Computed values

formula, functional, calculated Eg [eV], experiment
gallium antimonide, B3LYP, 0.98, "band gap = 0.7 eV (cubic, 300 K)"